We ran DFT (PBE) on Pb2ZrSnO6 in P4/mmm and found that its lattice constant a is 4.161 Å, its lattice constant c is 8.236 Å, its density is 8.388 g/cm³ and its mean distance to the nearest neighbour is 2.231 Å.

When GeSi2N4 in Imma (+1.2% uniaxial strain along [100]) is calculated with DFT (PBEsol), the volume is 8.9 Å³/atom.

When ScLa₃O₆ in #148 ((112̄0)-plane biaxial strain: -1%) is calculated with DFT (PBE), the volume is 16.6 Å³/atom.

When Ni₂PtHfSi₄ in #6 is calculated with SevenNet-l3i5 (machine-learned potential) (remark: doubtful: it relaxed to a cell whose proportions differ from the given one's by over 8%), the volume is 14.3 Å³/atom.

When CrHfN₂ in #164 is calculated with SevenNet-l3i5 (machine-learned potential), the lowest optical phonon at the zone centre (negative if imaginary) is 100.2 cm⁻¹.

When AlGaNP in #156 is calculated with PBE+D3(BJ) (remark: without LO-TO splitting), the top optical phonon is 701 cm-1.

We ran DFT (PBEsol) on Ni₆CoMn in #12 (+1% equibiaxial strain in (001), other strain components zero) and found that its density of states within about 0.2 eV of the Fermi level is 1.329 states/eV per atom, its spin polarisation near the Fermi level is -65.81 % and its largest spin moment on one atom is 3.171 μB.

We ran DFT (PBE) on MgCaBaTeO₆ in #216 (constrained to the BaSrMgTeO₆ lattice) and found that its hole mass (harmonic mean over directions) is 1.189 m_e.

When SnHfO₄ in #26 is calculated with GLLB-SC, the mean electron mass is 0.67 m_e.

When Re₂W₂SSe₇ in #6 (uniaxial strain ∥ [100]: +3.6%) is calculated with r2SCAN+D3(BJ), the volume is 20.5 Å³/atom.

We ran r2SCAN meta-GGA on MoSi2-type Au2Al in I4/mmm (at 16 GPa) and found that its lowest optical phonon at the zone centre (negative if imaginary) is 112.1 cm⁻¹.

When RuO4 in C2/c (at 6 GPa) is calculated with r2SCAN+D3(BJ), the volume is 12.1 Å³/atom.